Formula & Symmetry & Method & Modulus of elasticity in shear [GPa] & Young's modulus [GPa] \\
\hline
BaRhCd & No. 12 & r²SCAN & 18 & 46 \\
AgIn3P2Se2 & No. 115 & r²SCAN+rVV10 & 20 & 54 \\